Simulation summary

- Fe₃Ir (Fm3̄m): r2SCAN maximum local magnetic moment 3.08 μ_B, magnetic polarization J 2.19 T, Fermi-level spin polarization magnitude 19 %, min(E_non-FM) − E_FM 178 meV per magnetic atom
- IrMo₂O₆ (P4₂/mnm): r2SCAN average volume per atom 10.9 Å3/atom
- AgCuHgSiSe₄ (I4̄): HSE06 calculated lowest direct bandgap 0.86 eV, calculated E_gap with SO coupling 0.79 eV
- RuSiAsP (Pnma): r2SCAN mass per unit volume 5.96 g/cm³, cohesive energy of the solid 4.63 eV/atom